silicon carbide (SiC) [F4̄3m], Zr substituting for Si at the (110) antiphase boundary, after sliding sideways from the ideal structure, charge 0 | PBEsol on r²SCAN geometries (remark: not checked against measurements; the reference site may not be converged) | segregation energy (on the site nearest the fault plane, negative if bound): 0.124 eV | segregation energy (on the lowest site near the fault, negative if bound): -0.584 eV
amorphous In-Ga-Zn oxide (In:Ga:Zn = 1:3:2), O atom (neighbours Ga at 1.83 Å (which has 4 O), Zn at 1.97 Å (3 O), In at 2.12 Å (5 O); H at 2.08 Å; 2.08 Å from the defect) at an O vacancy holding two H (charge +1; as two H on metals; the missing O was bonded to 1 In, 1 Ga and 2 Zn; nearest metals Ga at 1.7 Å, Zn at 1.9 Å, Zn at 2.3 Å, In at 2.8 Å and Zn at 3.5 Å) | DFT (r2SCAN) (remark: a learned potential made the glass; this form is never the stable one in HSE06) | isotropic ¹⁷O hyperfine coupling: -107 MHz | principal ¹⁷O hyperfine value (smallest in size): -73.0 MHz | principal ¹⁷O hyperfine value (middle in size): -74.0 MHz | principal ¹⁷O hyperfine value (largest in size): -175 MHz
In-Ga-Zn oxide (amorphous, 10:1:1 metal atomic ratio), In atom (with a share of the trapped electrons; neighbours O at 2.07, 2.17 and 2.32 Å; nearest metal Zn at 2.65 Å; 2.45 Å from the defect) at interstitial H (charge -1; as a hydroxyl; nearest metals In at 2.4 Å, In at 2.5 Å, In at 2.6 Å, In at 2.9 Å and In at 3.1 Å) | LAK on r²SCAN geometries (remark: such values missed their lab check, which had only other elements; a learned potential made the glass; it may ionize in a larger cell; metals trap two of the electrons, and in HSE06 such forms are almost never as stable as charge +1) | quadrupole coupling C_Q of ¹¹⁵In: 306 MHz | field-gradient asymmetry η: 0.82
bulk solid phase of ZnO [P63mc], etch reaction ZnO(s) + 2 Htfac(g) → Zn(tfac)2(g) + H2O(g) (tfac = trifluoroacetylacetonate) | ωB97M-V//r²SCAN+rVV10 (remark: only r2SCAN+rVV10 has a lab check's verdict) | overall reaction energy per atom removed: 0.15 eV
sinoite (disilicon dinitride oxide), (Hᵢ + P_Si) complex, charge +1, spin 1/2, about C1 symmetry, nucleus: Si with 1 O at 1.61 Å and 3 N at 1.71 to 1.78 Å, 2.88 Å from the atom with the most spin | hybrid DFT (HSE06) (remark: this charge is never the stable one; the isotropic part lacks core polarization) | principal ²⁹Si hyperfine value (smallest in size): -0.88 MHz | principal ²⁹Si hyperfine value (middle in size): -0.95 MHz | principal ²⁹Si hyperfine value (largest in size): -2.46 MHz
gas-phase dissociative electron attachment e⁻ + W(O)Me → WO⁻ + CH3 | B2GP-PLYP-D3(BJ)//ωB97X-D3(BJ) (remark: not checked against measurements) | thermochemical threshold energy at 0 K: 1.79 eV
gaseous Ge(OH)(dmap), name: (1-dimethylamino-2-propoxo)(hydroxo)germanium | ωB97M-V//ωB97X-D3(BJ) (remark: the ion is at best metastable) | Ge 4p share of the extra electron's orbital in the rearranged anion: 86 % | O 2p share of the extra electron's orbital in the rearranged anion: 9 % | share of the extra electron's orbital in the rearranged anion that lies outside the free atoms' occupied shells: 4 % | root-mean-square radius of the extra electron's orbital in the rearranged anion: 2.2 Å
bare amorphous InGaZnO4, Si atom (in ClH2Si; bonded to 2 H and Cl, and to O of the surface) of reacted SiH2Cl2 (split into ClH2Si (on O and Zn) and Cl (on Ga)), coverage 0.86 per nm² | HSE06 ΔSCF on r²SCAN+rVV10 geometries (remark: not checked against measurements; one small patch, and a learned potential made the glass; other products may be lower) | core-level Si 2p3/2 binding-energy shift (relative to Si bonded to 2 H and 2 Cl in gaseous SiH2Cl2): -0.71 eV
trinickel aluminide (Ni₃Al) [Pm3̄m], carbon hopping between interstitial positions | RPBE + harmonic transition-state theory on rescaled r²SCAN geometries and vibrations (remark: not checked against measurements; run without spin, though r2SCAN would give the crystal moments) | log10 of the diffusivity in m²/s (100 °C): -41.3 | log10 of the diffusivity in m²/s (400 °C): -25.2 | log10 of the diffusivity in m²/s (800 °C): -17.8 | activation energy of diffusion (Arrhenius slope at 400 °C): 2.67 eV | log10 of the diffusion prefactor D0 in m²/s (400 °C): -5.2
amorphous Zn2SiO4, reaction Si-O + H2O → Si-OH + H-O of one molecule with one Si-O bond, at one 1.62 Å bond picked as typical, with the attacked Si bonded to 4 O, and the leaving O to 1 Si and 2 Zn at angles of 120° and 141° to the bond, in the product | r²SCAN+rVV10 (remark: a learned potential made the glass; other bonds change too; the attacked bond doesn't fully break) | distance from the attacked Si to the leaving O: 1.68 Å | distance from the attacked Si to the molecule's O: 1.90 Å | distance from the molecule's O to the transferred H: 3.11 Å | distance from the leaving O to the transferred H: 1.02 Å
the reaction SiCl2N(CH3)2* → N(CH3)2* + SiCl2* on Si-terminated CoSi2(111) | r²SCAN+rVV10//rev-vdW-DF2 (remark: not checked against measurements) | reaction energy (each species adsorbed separately): 0.29 eV
germanium (Ge) [Fd3̄m], ordered substitutional alloy with Si occupying 1/8 of the Ge sites, neutral Ge7Si cell of symmetry P-43m, in tension along [111], other stresses relaxed | DFT (r2SCAN) | transverse strain (along [1-10], at 1% tensile strain): -0.1 % | transverse strain (along [1-10], at 2.5% tensile strain): -0.3 % | transverse strain (along [1-10], at 5% tensile strain): -0.5 % | transverse strain (along [1-10], at 7.5% tensile strain): -0.7 % | transverse strain (along [1-10], at 10% tensile strain): -1.0 % | transverse strain (along [1-10], at 12.5% tensile strain): -1.0 %